Calculated properties

Compound  System  Theory  Remark  Core-level Cl 2p3/2 binding-energy shift (relative to Cl bonded to V in gaseous VOCl3) [eV]
hydroxyl-covered monoclinic HfO2(-111) with OH densities of 2.3 nm⁻² (terminal) and 2.3 nm⁻² (bridging)  Cl atom (in Cl2OV; bonded to V) of the adsorbed product of the step O-H* + VOCl3 → O-VOCl2* + HCl, surface coverage 0.76 nm⁻²  PBEsol ΔSCF on r²SCAN+rVV10 geometries  not checked against measurements; the product may have lower forms  -2.72